| formula | symmetry | functional | shear modulus (Hill average) [GPa] | Young's modulus (Hill average) [GPa] | Poisson's ratio (Hill average) | longitudinal speed of sound in a polycrystal [km/s] | transverse speed of sound in a polycrystal [km/s] | elastic Debye temperature [K] |
|---|---|---|---|---|---|---|---|---|
| CdGaAlSe3Te | P1 | PET-MAD-S 1.6 (machine-learned potential) | 19.90 | 50.27 | 0.263 | 3.557 | 2.017 | 220.3 |